non-crystalline In–Ga–Zn oxide with [In]:[Ga]:[Zn] = 2:2:1, O atom (bonded to 2 In and 1 Zn at 1.93 to 2.06 Å), defect-free, quenched sample 6 | r2SCAN (remark: such values missed their lab check; a learned potential made the glass; the sign means little, as η is near 1) | quadrupole coupling C_Q of ¹⁷O -4.35 MHz | field-gradient asymmetry η 0.99
amorphous form of Ga2O3, O atom (bonded to 3 Ga; 2.67 Å from the defect) at an O vacancy (charge 0; the missing O was bonded to 3 Ga; nearest metals Ga at 1.3 Å, Ga at 1.8 Å, Ga at 1.9 Å, Ga at 3.2 Å and Ga at 3.4 Å) | r2SCAN (remark: such values missed their lab check; a learned potential made the glass; includes a lasting rearrangement of the glass) | quadrupole coupling C_Q of ¹⁷O 6.23 MHz | field-gradient asymmetry η 0.37
non-crystalline In–Ga–Zn oxide with [In]:[Ga]:[Zn] = 3:1:2, O atom (bonded to 4 In; 2.76 Å from the defect) at an O vacancy holding one H (charge +1; as H on metal; the missing O was bonded to 2 In, 1 Ga and 1 Zn; nearest metals Zn at 2.0 Å, In at 2.1 Å, Ga at 2.3 Å, In at 2.5 Å and Zn at 3.2 Å) | LAK on r²SCAN geometries (remark: such values missed their lab check; a learned potential made the glass) | quadrupole coupling C_Q of ¹⁷O 3.67 MHz
non-crystalline In–Ga–Zn oxide with [In]:[Ga]:[Zn] = 5:1:6, O atom (bonded to 2 In and 2 Zn at 1.96 to 2.21 Å), defect-free, quenched sample 1 | r²SCAN with semicore states (remark: such values missed their lab check; a learned potential made the glass) | quadrupole coupling C_Q of ¹⁷O -1.84 MHz
a-In-Zn-O (cation ratio In:Zn = 1:3), O atom (bonded to 1 In and 3 Zn; 2.66 Å from the defect) at an O vacancy holding two H (charge 0; as two H on metals; the missing O was bonded to 3 In and 1 Zn; nearest metals In at 2.1 Å, Zn at 2.1 Å, In at 2.2 Å, In at 2.6 Å and Zn at 2.9 Å) | r2SCAN (remark: such values missed their lab check; a learned potential made the glass) | quadrupole coupling C_Q of ¹⁷O 3.67 MHz | field-gradient asymmetry η 0.54
amorphous In-Ga-Zn oxide (In:Ga:Zn = 2:1:3), O atom (bonded to 1 In, 1 Ga and 2 Zn; to 2 In and 2 Zn without the defect; 2.79 Å from the defect) at an O vacancy (charge +2; the missing O was bonded to 1 In and 2 Zn; nearest metals Zn at 2.2 Å, Zn at 2.3 Å, In at 2.4 Å, Zn at 3.1 Å and In at 3.1 Å) | HSE06 on r²SCAN geometries (remark: such values missed their lab check; a learned potential made the glass) | quadrupole coupling C_Q of ¹⁷O -2.76 MHz
amorphous Ga-Zn oxide (Ga:Zn = 1:5), O atom (bonded to 1 Ga and 2 Zn; 3.84 Å from the defect) at interstitial H (charge -1; as a hydroxyl; nearest metals Zn at 2.5 Å, Zn at 2.5 Å, Zn at 2.6 Å, Zn at 2.6 Å and Zn at 3.1 Å) | HSE06 on r²SCAN geometries (remark: such values missed their lab check; a learned potential made the glass; metals trap two of the electrons, and in HSE06 such forms are almost never as stable as charge +1; includes a lasting rearrangement of the glass) | quadrupole coupling C_Q of ¹⁷O 6.05 MHz
amorphous InGaZnO4 (cooled at 270 K/ps), O atom (bonded to 1 In and 2 Ga; 3.25 Å from the defect) at an O vacancy (charge +2; the missing O was bonded to 1 Ga and 2 Zn; nearest metals Zn at 2.2 Å, Zn at 2.4 Å, Ga at 2.5 Å, Ga at 2.7 Å and Ga at 2.7 Å) | r2SCAN (remark: such values missed their lab check; a learned potential made the glass; includes a lasting rearrangement of the glass) | quadrupole coupling C_Q of ¹⁷O 3.88 MHz | field-gradient asymmetry η 0.33